Mo2N(001)/WC(10-10) junction, coincidence cell 2 | r²SCAN+rVV10 | work of separation 4.26 J/m² | shortest distance across 2.02 Å | contact potential -1.87 eV
Fm-3m Pt(111) on F-43m NiMnSb(111) | r²SCAN+rVV10 | work of separation 3.81 J/m² | shortest distance across 2.41 Å | contact potential 2.03 eV
PbS(111)/Be2C(111) junction | r²SCAN+rVV10 | work of separation 0.319 J/m² | shortest distance across 2.77 Å | interface dipole -0.0415 eV
P63/mmc Re(0001) on P-3m1 Pr2O2Se(0001) | r²SCAN+rVV10 (remark: this method failed a lab check: work of separation) | work of separation 1.38 J/m²
CuPd(110) on corundum-type Al2O3(01−12) | r²SCAN+rVV10 (remark: this method failed a lab check: a work of adhesion's change between two substrates) | work of separation 1.31 J/m² | work of adhesion (at most twice the metal's surface energy) 1.31 J/m² | contact angle 109 degrees
2L-TiSiTe | r²SCAN+rVV10 (remark: this method failed a lab check: work of separation) | work of separation 0.464 J/m²
2L-CdBr2 | r²SCAN+rVV10 | work of separation 0.188 J/m² | shear stiffness 9.92 GPa/nm | gap between the layers' outermost nuclei 3.18 Å
LiO(10-10)/MgO(100) junction | r²SCAN+rVV10 | work of separation 0.834 J/m² | shortest distance across 1.81 Å | interface dipole -1.36 eV